Simulation summary

clean (111) surface of copper, reaction HfCl4 → HfCl3* + Cl* at a full inhibitor layer of butyltrihydroxysilane (bound by Si(nBu)(OH)3 → SiC4H11O3* + ½ H2; 5.4 per nm²), cell footprint 1.48 nm², gas pressure set to 10 Pa by transition-state theory on rev-vdW-DF2//r²SCAN+rVV10 (remark: not checked against measurements; from a constrained structure, not a true saddle; includes a rearrangement of the surface; other bonds change too; the reference layer relaxed to a lower form; the top may be a constrained point on the way into the layer; with estimated vibrations) -> log10 of the back-reaction rate constant in s⁻¹ at 250 °C 3.9
W(110), with half a layer of O in threefold hollows (2×1), reaction MoOCl4 → MoOCl3* + Cl*, 1.13 nm² cell, gas at 10 Pa by transition-state theory on optB88-vdW//r²SCAN+rVV10 (remark: r2SCAN+rVV10 missed its lab check on sticking probabilities; a structure isn't fully relaxed; with estimated vibrations) -> log10 of the back-reaction rate constant in s⁻¹ at 250 °C 3.5, log10 of the reactive sticking probability at 250 °C 0.0
a-HfO2 with a surface OH coverage of 6.7 per nm², reaction C6H15OSi* + H2O → C6H16OSi + OH* at a full inhibitor layer of butyl(dimethylamino)dimethylsilane (bound by SiMe2(nBu)(NMe2) + H* → SiC6H15* + C2H7N; 2.5 per nm²), cell footprint 1.19 nm², gas pressure set to 10 Pa by transition-state theory on ωB97M-V//r²SCAN+rVV10 (remark: r2SCAN+rVV10 missed its lab check on layers' densities and losses; crowded by its periodic images; one patch of a glass that a learned potential made; other bonds change too) -> log10 of the back-reaction rate constant in s⁻¹ at 250 °C 11.1
clean (0001) surface of ruthenium, reaction MeSO3H → O3SMe* + H* (by O-H scission; MeSO3H = methanesulfonic acid), cell footprint 1.01 nm², gas pressure set to 10 Pa by transition-state theory on r²SCAN+rVV10 (remark: this method missed its lab check on sticking probabilities; a lower, reacted state exists) -> log10 of the back-reaction rate constant in s⁻¹ at 250 °C -2.9, log10 of the reactive sticking probability at 250 °C 0.0
bare (100) face of TiN, reaction [C3H4F3S]* + MoCl5 → Cl* + [C3H4F3S]MoCl4 at a full inhibitor layer of CF3C2H4SH (bound by CF3C2H4SH → C3H4SF3* + ½ H2; 5.6 per nm²), less one molecule per cell,, cell footprint 1.78 nm², gas pressure set to 10 Pa by transition-state theory on r²SCAN+rVV10 (remark: not checked against measurements; from a constrained structure, not a true saddle; in the adsorbed product the ligand only bridges to the surface; other bonds change too; the top may be a constrained point on the way into the layer; with estimated vibrations) -> log10 of the back-reaction rate constant in s⁻¹ at 400 °C -3.1
a-Al2O3 with a surface OH coverage of 7.2 per nm², reaction O-H* + MoCl5 → O-MoCl4* + HCl at a full inhibitor layer of FC6H4NH2 (bound by FC6H4NH2 + OH* → C6H5NF* + H2O; 3.6 per nm²), less one molecule per cell,, cell footprint 1.11 nm², gas pressure set to 10 Pa by transition-state theory on rev-vdW-DF2//r²SCAN+rVV10 (remark: not checked against measurements; one patch of a glass that a learned potential made; other bonds change too; the slab has a lower form; with estimated vibrations) -> log10 of the back-reaction rate constant in s⁻¹ at 400 °C 11.8
clean (110) surface of molybdenum, reaction C4H7O* → C3H7* + CO* at a full inhibitor layer of butanoic acid (bound by nPrCOOH → C4H7O* + O* + ½ H2; 3.9 per nm²), 1.54 nm² supercell by transition-state theory on rev-vdW-DF2//r²SCAN+rVV10 (remark: r2SCAN+rVV10 missed its lab check on layers' densities and losses; the products may lie far above their lowest places; with estimated vibrations) -> log10 of the back-reaction rate constant in s⁻¹ at 250 °C 12.3